Calculated properties

With LDA on r²SCAN+rVV10 geometries, we obtain for an unsupported 8-cation-layer Hf0.5Zr0.5O2 (100) slab cleaved from the tetragonal P42/nmc phase (indexed on a 3.6 × 3.6 × 5.2 Å cell, Hf and Zr in alternate planes, with 3 × (O replaced by NH) on each face per 37 Å² cell) (remark: not checked against measurements; the bare film is only metastable; it may have no barrier to the lower form; only metastable) an E_sub per O replaced by NH (referenced to the clean slab, NH3 consumed, H2O formed, negative if favored) of 0.781 eV.